Task: estimate the B2GP-PLYP-D3(BJ)//ωB97X-D3(BJ) result for the PH2 + OH dissociation channel of the isolated PH2(OH) molecule (remark: not checked against measurements).
Answer: 0 K bond dissociation energy 3.70 eV

Q: What does ωB97M-V//ωB97X-D3(BJ) give for the gas-phase dissociation Sn(acac) → Sn + acac (acac: acetylacetonato) (remark: not checked against measurements; an atom's spin-orbit lowering may be too small)?
A: The 0 K bond dissociation energy is 3.54 eV.

Task: estimate the PBE0-D3(BJ)//ωB97X-D3(BJ) result for the gas-phase dissociation ReO(OMe) → Re(OMe) + O (remark: not checked against measurements).
Answer: 0 K bond dissociation energy 7.00 eV

Q: What does CCSD(T)//ωB97X-D3(BJ) give for the gas-phase dissociation AlEtCl → AlCl + C2H5 (remark: not checked against measurements)?
A: The 0 K bond dissociation energy is 1.20 eV.

Q: What does B2GP-PLYP-D3(BJ)//ωB97X-D3(BJ) give for the gas-phase dissociation TiCl(OMe)3 → TiCl(OMe)2 + OCH3 (remark: not checked against measurements)?
A: The 0 K bond dissociation energy is 4.16 eV.

Q: What does ωB97M-V//ωB97X-D3(BJ) give for the Hf(SiH3)3 + SiH3 dissociation channel of the isolated Hf(SiH3)4 molecule (remark: not checked against measurements)?
A: The 0 K bond dissociation energy is 2.61 eV.

Task: estimate the PBE0-D3(BJ)//ωB97X-D3(BJ) result for the IrF2 + OH dissociation channel of the isolated IrF2(OH) molecule (remark: not checked against measurements).
Answer: 0 K bond dissociation energy 2.59 eV

Task: estimate the r²SCAN-D4//ωB97X-D3(BJ) result for the gas-phase fragmentation of As2H4 into two identical AsH2 units (parent molecule: diarsane) (remark: not checked against measurements).
Answer: 0 K bond dissociation energy 1.99 eV

Task: estimate the B2GP-PLYP-D3(BJ)//ωB97X-D3(BJ) result for the gas-phase dissociation Mo(NtBu)2Br2 → Mo(NtBu)2Br + Br (remark: not checked against measurements; spin-contaminated).
Answer: 0 K bond dissociation energy 4.06 eV

Q: What does ωB97M-V//ωB97X-D3(BJ) give for the removal of one hydrogen atom from an isolated NbH5 molecule to leave NbH4 (remark: not checked against measurements)?
A: The 0 K bond dissociation energy is 2.32 eV.

Task: estimate the PBE0-D3(BJ)//ωB97X-D3(BJ) result for the removal of one hydrogen atom from an isolated CH2FCHF molecule to leave CH2FCF (parent molecule: 1,2-difluoroethyl radical) (remark: not checked against measurements).
Answer: 0 K bond dissociation energy 3.98 eV

Task: estimate the ωB97M-V//ωB97X-D3(BJ) result for the gas-phase dissociation InCl2(Me-amd) → InCl(Me-amd) + Cl (Me-amd: N,N'-dimethylacetamidinato) (remark: not checked against measurements).
Answer: 0 K bond dissociation energy 4.08 eV

Q: What does CCSD(T)//ωB97X-D3(BJ) give for the gas-phase dissociation W(O)Me2 → WMe2 + O (remark: not checked against measurements; a ground state's spin is unsure)?
A: The 0 K bond dissociation energy is 7.72 eV.

Q: What does B2GP-PLYP-D3(BJ)//ωB97X-D3(BJ) give for the gas-phase dissociation WOCl4(OMe2) → WOCl4 + Me2O (remark: not checked against measurements)?
A: The 0 K bond dissociation energy is 0.81 eV.

Task: estimate the CCSD(T)//ωB97X-D3(BJ) result for the removal of one oxygen atom from an isolated Co(O)H molecule to leave CoH (remark: not checked against measurements; some of this molecule's thresholds have a large triples correction; spin-contaminated).
Answer: 0 K bond dissociation energy 4.28 eV

Task: estimate the B2GP-PLYP-D3(BJ)//ωB97X-D3(BJ) result for the gas-phase dissociation SiMe(NMe2)3 → SiMe(NMe2)2 + NMe2 (remark: not checked against measurements).
Answer: 0 K bond dissociation energy 4.17 eV

Task: estimate the B2GP-PLYP-D3(BJ)//ωB97X-D3(BJ) result for the gas-phase dissociation RuCpH → RuH + Cp (remark: not checked against measurements).
Answer: 0 K bond dissociation energy 4.07 eV

Task: estimate the B2GP-PLYP-D3(BJ)//ωB97X-D3(BJ) result for the gas-phase dissociation InH(OMe)2 → In(OMe)2 + H (remark: not checked against measurements).
Answer: 0 K bond dissociation energy 2.77 eV

Q: What does ωB97M-V//ωB97X-D3(BJ) give for the gas-phase diatomic WS dissociating to W + S (remark: not checked against measurements; includes a large, rough spin-orbit shift; a ground state's spin is unsure)?
A: The 0 K bond dissociation energy is 5.10 eV.

Q: What does r²SCAN-D4//ωB97X-D3(BJ) give for the removal of one oxygen atom from an isolated PtOF2 molecule to leave PtF2 (remark: not checked against measurements)?
A: The 0 K bond dissociation energy is 2.88 eV.

Task: estimate the ωB97M-V//ωB97X-D3(BJ) result for the gas-phase dissociation SiCl2(NEtMe) → SiCl2 + NEtMe (remark: not checked against measurements).
Answer: 0 K bond dissociation energy 2.09 eV

Q: What does PBE0-D3(BJ)//ωB97X-D3(BJ) give for the gas-phase dissociation MoCl3I → MoCl2I + Cl (remark: not checked against measurements)?
A: The 0 K bond dissociation energy is 3.48 eV.

Q: What does ωB97M-V//ωB97X-D3(BJ) give for the RuH2(PF3) + PF3 dissociation channel of the isolated RuH2(PF3)2 molecule (remark: not checked against measurements)?
A: The 0 K bond dissociation energy is 1.62 eV.

Task: estimate the CCSD(T)//ωB97X-D3(BJ) result for the gas-phase diatomic AsO dissociating to As + O (remark: not checked against measurements).
Answer: 0 K bond dissociation energy 4.83 eV

Q: What does PBE0-D3(BJ)//ωB97X-D3(BJ) give for the gas-phase dissociation BH2Ph → BH2 + Ph (remark: not checked against measurements)?
A: The 0 K bond dissociation energy is 5.03 eV.

Q: What does ωB97M-V//ωB97X-D3(BJ) give for the gas-phase dissociation MoMe(CO)3 → MoMe(CO)2 + CO (remark: not checked against measurements)?
A: The 0 K bond dissociation energy is 1.54 eV.

Q: What does PBE0-D3(BJ)//ωB97X-D3(BJ) give for the removal of one iodine atom from an isolated SiBrI molecule to leave SiBr (remark: not checked against measurements)?
A: The 0 K bond dissociation energy is 2.94 eV.

Task: estimate the PBE0-D3(BJ)//ωB97X-D3(BJ) result for the gas-phase dissociation GaMe(OH2) → GaMe + H2O (remark: not checked against measurements).
Answer: 0 K bond dissociation energy 0.20 eV

Task: estimate the ωB97M-V//ωB97X-D3(BJ) result for the gas-phase dissociation ZnEt2(SMe2) → ZnEt2 + Me2S (remark: not checked against measurements).
Answer: 0 K bond dissociation energy 0.29 eV

Q: What does r²SCAN-D4//ωB97X-D3(BJ) give for the removal of one chlorine atom from an isolated TaFCl molecule to leave TaF (remark: not checked against measurements; a ground state's spin is unsure)?
A: The 0 K bond dissociation energy is 5.40 eV.

Q: What does ωB97M-V//ωB97X-D3(BJ) give for the gas-phase dissociation MoEtCl → MoCl + C2H5 (remark: not checked against measurements)?
A: The 0 K bond dissociation energy is 2.47 eV.

Task: estimate the r²SCAN-D4//ωB97X-D3(BJ) result for the gas-phase dissociation ZnEt(OSiH3) → Zn(OSiH3) + C2H5 (remark: not checked against measurements).
Answer: 0 K bond dissociation energy 2.80 eV